With r2SCAN, we obtain for Fe diffusion in bulk fcc Al (remark: this method missed its lab check) a ΔE_sub of Fe relative to the most stable Fe state there of 0.00 eV, a relative energy of the substitutional Fe–vacancy pair on Al sites, referenced to the most stable Fe state there of 0.72 eV and an energy of interstitial or interstitialcy Fe above the most favourable Fe configuration there of 1.77 eV.